Calculations on silicon-site manganese in beta-trisilicon tetranitride [P6_3/m] (charge 0, spin 3/2, about Cs symmetry, nucleus: N with 2 Si at 1.75 Å and 1 Mn at 1.80 Å, 1.8 Å from the atom with the most spin) with r²SCAN on HSE06 geometries (remark: in a test radical the isotropic part was over 25% off the all-electron value) yield an a_iso(¹⁴N) of -3.66 MHz and a ¹⁴N dipolar HFCC A_dip (A∥ = A_iso + 2A_dip) of -0.90 MHz.